Calculated properties

Task: estimate the HSE06 hybrid DFT result for extra O atom at an interstitial site near the amorphous Al₂O₃/amorphous InGaZn₄O₇ interface (7.0 Å into the amorphous InGaZn4O7 from interface 2, bonded to 1 In + 3 Zn at charge +2, bonded to 1 Ga + 2 In + 1 Zn at charge -2) (remark: one site in one model; the defect moves or rebonds away from this site; not converged with the cell's size; this method missed its lab check; includes rebonding).
Answer: offset ΔQ of the potential energy minima in the configuration coordinate diagram, 0/-2 19.4 amu^½ Å

Q: What does optB88-vdW//rev-vdW-DF2 give for a MeCp adlayer on the Rh(111) surface (A = 1.01 nm²) (remark: not checked against measurements; a forced packing, past saturation)?
A: The E_form per adsorbate (mean, 4.0 nm⁻², reference states CH₄(g), H₂(g)) is 5.38 eV.

Q: What does r2SCAN+rVV10//rev-vdW-DF2 give for the reaction Ru(PhEt)(chd)* → Ru(chd)* + PhEt* on Ru(0001) precovered with 5.0 H per nm² (1.59 nm² cell, PhEt: ethylbenzene, chd: 1,3-cyclohexadiene) (remark: the same calculation in rev-vdW-DF2 missed its lab check on clean surfaces' barriers; the search may have missed a lower arrangement of the layer; the path may rise further; only an estimate, as no saddle converged)?
A: The energy barrier for the surface reaction from the adsorbed initial state is 1.04 eV.

Q: What does transition-state theory on rev-vdW-DF2//r2SCAN+rVV10 give for the reaction Si(nPr)(OMe)3 → Si(nPr)(OMe)2* + OMe* (Si(nPr)(OMe)3 = trimethoxy(propyl)silane) on clean Mo(110) (1.12 nm² periodic slab, gas held at 10 Pa) (remark: this method missed its lab check on sticking probabilities; a lower path may exist)?
A: The common logarithm of the rate coefficient for the reverse process (per second) at 250 °C is 4.8 and the log10 of the reaction probability per surface collision at 250 °C is 0.0.

Q: What does RPBE//rev-vdW-DF2 give for an adlayer of PF3 on Pt(111) (1.29 nm² cell)?
A: The integral adsorption energy per adsorbate at 0.8 nm⁻² (negative if bound) is -1.07 eV, the integral adsorption energy per adsorbate at 1.6 nm⁻² (negative if bound) is -1.06 eV, the integral adsorption energy per adsorbate at 2.3 nm⁻² (negative if bound) is -1.04 eV, the integral adsorption energy per adsorbate at 3.1 nm⁻² (negative if bound) is -1.02 eV, the integral adsorption energy per adsorbate at 3.9 nm⁻² (negative if bound) is -0.93 eV and the integral adsorption energy per adsorbate at 4.7 nm⁻² (negative if bound) is -0.81 eV.

Q: What does HSE06 hybrid DFT give for the vacancy-vacancy pair (VO–VO) in hexagonal La₂O₃ [P3̄m1, No. 164] (charge -2, spin 1, on the O site with 6 La at a mean 2.73 Å and the O site with 4 La at a mean 2.39 Å, about Cs symmetry, nucleus: La with 7 O at 2.32 to 2.74 Å, 6.64 Å from the atom with the most spin, mean of 2 alike) (remark: hardly checked against measurements for such a metal; the orbital term is left out, and may be large; the isotropic part lacks core polarization)?
A: The smallest-magnitude principal value of the ¹³⁹La hyperfine tensor is 9.38 MHz, the intermediate-magnitude principal value of the ¹³⁹La hyperfine tensor is 9.76 MHz and the largest-magnitude principal value of the HFC tensor A(¹³⁹La) is 9.98 MHz.

Q: What does r2SCAN+rVV10 give for the reaction Sn (adatom) + Ge (top layer) → Sn (top layer) + Ge (adatom) (incorporation of an adatom) on unpassivated, adsorbate-free Ge(001) surface, 2×1 (surface supercell of 2.56 nm²)?
A: The average Sn adatom–substrate bond length is 2.76 angstrom and the avg. Sn-host bond distance (top-layer site) is 2.73 angstrom.

Task: estimate the HSE06 on r2SCAN geometries result for a Zn atom (bonded to 5 O; 3.81 Å from the defect) at an O vacancy holding one H (charge +1; as H on metal; the missing O was bonded to 1 In, 1 Ga and 2 Zn; nearest metals Ga at 1.9 Å, Zn at 2.0 Å, Zn at 2.4 Å, In at 2.8 Å and Zn at 3.6 Å) in amorphous In-Ga-Zn oxide (In:Ga:Zn = 1:3:6) (remark: such values missed their lab check; a learned potential made the glass; the sign means little, as η is near 1).
Answer: ⁶⁷Zn quadrupolar coupling constant C_Q 8.4 MHz

Task: estimate the r2SCAN meta-GGA result for an O atom (bonded to 2 In and 1 Ga; 3.99 Å from the defect) at interstitial H (charge -1; as H on metal; nearest metals Ga at 1.5 Å, Ga at 2.5 Å, Ga at 2.6 Å, Zn at 3.2 Å and Ga at 3.4 Å) in low-density non-crystalline InGaZnO₄ (mass density 5.53 g/cm³) (remark: such values missed their lab check; a learned potential made the glass; usually not the lowest form at this charge; includes a lasting rearrangement of the glass).
Answer: electric quadrupole coupling constant C_Q of the O-17 nucleus 3.88 MHz and quadrupole asymmetry parameter η 0.45

Q: What does DD-RSH-CAM give for Mo on Ge's site in alpha-quartz GeO2 [P3121]?
A: The zero-phonon line for electron capture in charge state +2 is 4.74 eV, the Franck–Condon shift for electron capture at charge +2 is 1.27 eV, the average vibrational quantum for electron capture by a centre of charge +2 is 114 meV, the HR factor S, lower limit (e⁻ capture, charge state +2) is 11.1, the classical barrier for nonradiative electron capture in the +2 charge state is 2.38 eV and the PL band maximum ħω_max for radiative capture of a CBM electron in charge state +2 is 3.47 eV.

Task: estimate the ωB97M-V//ωB97X-D3(BJ) result for the gas-phase dissociation Hf(OH)⁻ → Hf + OH⁻ (remark: not checked against measurements; an electronic state is unsure; an atom's spin-orbit lowering may be too small; more diffuse functions might bind the anion more; the ion is at best metastable).
Answer: dissociation energy at 0 K 3.78 eV

Q: What does ωB97X-D3(BJ) give for gaseous TiF4(NCMe)⁺ (doublet, rearranged, cation of: (acetonitrile)tetrafluorotitanium)?
A: The smallest Ti–F separation is 1.710 angstrom and the Ti–N interatomic distance is 2.048 angstrom.

Q: What does ωB97X-D3(BJ) give for gaseous AlMe(NHtBu)⁻ (singlet, anion of: (tert-butylamido)(methyl)aluminium)?
A: The distance from the aluminum centre to a ligand carbon atom is 2.054 angstrom, the Al–N interatomic distance is 1.867 angstrom and the angle between the Al–C and Al–N bonds is 95 deg.

Task: estimate the r2SCAN meta-GGA result for aluminum at an interstitial site (Alᵢ) in alpha-quartz SiO₂ [P3₂21, No. 154].
Answer: Q_Bader(Al), q = +3 2.60 e, Q_Bader(Al), q = +1 2.59 e and Q_Bader(Al), q = -1 2.34 e

Q: What does PBE0-D3(BJ)/SMD//B3LYP-D4 with no outer waters give for the aqueous equilibrium [Cu(NH3)3]⁺ + NH3 ⇌ [Cu(NH3)4]⁺ (remark: the same calculation in ωB97M-V/SMD missed its lab check; the method's mean absolute error on like measurements is 8.8 log units)?
A: The log stability constant (log₁₀ K) at 25 °C is -1.6.

Task: estimate the RPBE result for half-Heusler ZrNiBi.
Answer: a 6.341 angstrom

Q: What does CCSD(T)//ωB97X-D3(BJ) give for the gas-phase dissociative electron attachment e⁻ + SeCl(SH) → SeCl + SH⁻ (remark: not checked against measurements)?
A: The 0 K thermochemical threshold energy is 0.10 eV.

Q: What does transition-state theory on rev-vdW-DF2//r2SCAN+rVV10 give for the reaction C5H7O2* + H2 → Hacac + H* at a full inhibitor layer of acetylacetone (enol) (bound by Hacac + OH* → C5H7O2* + H2O; 2.8 per nm²) on Cu₂O(100) with 5.6 bridging OH/nm² (model of native copper oxide) (1.43 nm² periodic slab, gas held at 10 Pa) (remark: r2SCAN+rVV10 missed its lab check on layers' densities and losses; a higher saddle may lie on the way)?
A: The Arrhenius activation energy referenced to the adsorbed state at 250 °C is 0.93 eV, the decadic logarithm of the rate coefficient in s⁻¹ for reaction out of the adsorbed state at 250 °C is 1.1, the common logarithm of the rate coefficient for the reverse process (per second) at 250 °C is 3.8 and the log10 of the reaction probability per surface collision at 250 °C is -11.5.

Q: What does r2SCAN meta-GGA give for vacancy-mediated titanium diffusion in cubic ZrN [Fm3̄m, No. 225] (substitutional on the Zr site, paired with V_Zr)?
A: The Bader atomic charge of titanium in the transition-state configuration is 1.57 e, the local magnetic moment on Ti in the transition state is 0.0 μB, the defect relaxation volume in the saddle-point configuration is 0.6 Å3, the d_min(Ti-N) at the TS is 2.06 angstrom and the d_min(Ti-Zr) at the TS is 2.67 angstrom.

Q: What does PBE0-D3(BJ) on r2SCAN+rVV10 geometries give for one Ar atom in P-doped amorphous SiO2 (PSG) with eight Si atoms for every P atom (simulation cell Si₃₂P₄O₇₄) (single-cell bottleneck in a ring containing 9 silicon, 1 phosphorus and 10 oxygen atoms, center-to-nearest-atom distance 2.23 Å in the pristine glass, closest approach 2.70 Å between Ar and O) (remark: not checked against measurements; the glass is a bond-switching model)?
A: The energy barrier for permeation from the gas phase to the highest saddle point on the most favourable path through the glass is 1.08 eV and the diffusion activation energy ED (maximum along the most favourable pathway through the glass, measured from the most stable site) is 1.11 eV.

Task: estimate the ωB97X-D3(BJ) result for gaseous BMe(NEt2) (name: (diethylamido)(methyl)boron).
Answer: zero-point vibrational energy (ZPVE) 4.910 eV

Task: estimate the B2GP-PLYP-D3(BJ)//ωB97X-D3(BJ) result for the gas-phase dissociative electron attachment e⁻ + Sn(NEtMe) → Sn + NEtMe⁻ (remark: not checked against measurements; an atom's spin-orbit lowering may be too small).
Answer: 0 K thermochemical threshold energy 2.01 eV

Q: What does RPBE give for O-vacancy defect near the interface of an amorphous HfO₂ film on amorphous SiO₂ (0.3 Å into the amorphous HfO2 from interface 1, total charge 0, reaction: the O vacancy + H2 → 2 H on its cations) (remark: one path at one site in one model; the H2 is bound to the site; the reactants have a lower arrangement; not checked against measurements)?
A: The ETS − EIS is 0.23 eV and the energy difference between final and initial states, E_f − Ei is -1.00 eV.

Q: What does DFT-LDA give for orthorhombic antipolar ZrO₂ (space group No. 61, Pbca) containing strontium on 3.12% of its cation sites and charge-balancing oxygen vacancies on 1.56% of its O sites (+2% biaxial strain relative to the polar phase's (001) plane, lowest-energy orientation for this phase, one Zr₃₁SrO₆₃ SQS cell) (remark: not checked against measurements)?
A: The shortest edge length of the pseudo-cubic unit cell is 4.916 angstrom, the intermediate pseudo-cubic cell parameter is 5.122 angstrom and the max(apc, bpc, cpc) is 5.327 angstrom.